Simulation summary

When a vanadium interstitial in c-elemental silicon (charge +1, spin 2, about D2d symmetry, nucleus: Si with 4 Si at 2.33 to 2.41 Å and 1 V at 2.48 Å, 2.48 Å from the atom with the most spin, mean of 4 alike) is calculated with PBEsol on HSE06 geometries (remark: the ground state is unsure; not a gapped ground state in this method; the isotropic part lacks core polarization), the isotropic ²⁹Si hyperfine coupling a is 3.82 MHz and the axial ²⁹Si hyperfine coupling b (A∥ = a + 2b) is -0.71 MHz.
When F at the C position paired with B at the C position in 4H-carborundum (4H polytype, charge +1, spin 1/2, on the quasi-cubic site of C and the quasi-cubic site of C, about C1 symmetry, nucleus: Si with 3 C at 1.89 to 1.90 Å and 1 B at 1.96 Å, 6.32 Å from the atom with the most spin) is calculated with HSE (remark: this charge is never the stable one; the isotropic part lacks core polarization), the isotropic ²⁹Si hyperfine coupling a is -25.8 MHz and the axial ²⁹Si hyperfine coupling b (A∥ = a + 2b) is -1.71 MHz.
We ran r2SCAN on HSE06 geometries on C at the Si position in beta-trisilicon tetranitride (P6_3/m) (charge +1, spin 1/2, about Cs symmetry, nucleus: Si with 4 N at 1.73 to 1.75 Å, 3.34 Å from the atom with the most spin, mean of 2 alike) (remark: the isotropic part lacks core polarization) and found that its isotropic ²⁹Si hyperfine coupling a is 3.04 MHz and its axial ²⁹Si hyperfine coupling b (A∥ = a + 2b) is -0.53 MHz.